DFT results

At the r2SCAN+rVV10 level, SrIr2In2 (P4/nmm) shows a density of states within about 0.2 eV of the Fermi level of 0.390 states/eV per atom.
At the r2SCAN level, the (10-11) surface plane of Y4Pd2Ag (R-3m) (4.2 Å thick film) shows a density of states within about 0.2 eV of the Fermi level of 0.963 states/eV per atom.
According to r2SCAN, a film, in (001) orientation, of MoCoNi2 (approximately 8 Å in thickness, {0001}-oriented with respect to the parent hexagonal axes) has a density of states within about 0.2 eV of the Fermi level of 0.817 states/eV per atom.
According to PBEsol, the (110) surface plane of SnTe3 (P4/mmm) (12.6 Å thick film) (remark: doubtful) has a density of states within about 0.2 eV of the Fermi level of 0.420 states/eV per atom.
According to r2SCAN, a film, in (001) orientation, of Sc3GeS2 (~11 Å thick ({110} of the parent cubic lattice), outermost Sc replaced by Ga) has a density of states within about 0.2 eV of the Fermi level of 0.327 states/eV per atom.
At the OFR2 level, the (110) surface plane of HfAu2Zn (Fm-3m) (9.2 Å thick film) shows a density of states within about 0.2 eV of the Fermi level of 0.574 states/eV per atom.
At the optB88-vdW level, the (110) surface plane of Hf3SiN (Cmcm) (6.4 Å thick film) shows a density of states within about 0.2 eV of the Fermi level of 0.784 states/eV per atom.
According to PBEsol, a film, in (110) orientation, of HfTiNbSn (~12 Å thick) has a density of states within about 0.2 eV of the Fermi level of 0.998 states/eV per atom.